DFT results

We ran SCAN+rVV10 on Hg substituting for Cu in Cu2CoSnSe4 [I-42m] (1 in 8) (remark: doubtful) and found that its net spin magnetic moment per cell is 0.014 μ_B and its maximum spin magnetic moment on a single atom is 2.273 μ_B.